PBEsol on rescaled r2SCAN geometries run on CoSi2 in Fm-3m, #225, cleavage through a sheet of Ga on Si sites in the (111) plane, CaF2-type structure, Ga areal density 2.05 nm⁻² or 1 per 4 in-plane primitive cells, neutral supercell, cut between layers spaced 1.53 Å, Si outermost on both faces (remark: not checked against measurements) finished: change in rigid work of separation per Ga atom relative to the pure crystal = -0.42 eV, peak cohesive stress in unrelaxed cleavage, approximated by the stress at r2SCAN's peak-stress opening = 27.4 GPa, relative change in peak traction compared with the pure crystal, estimated at the r2SCAN peak opening = -6.0 %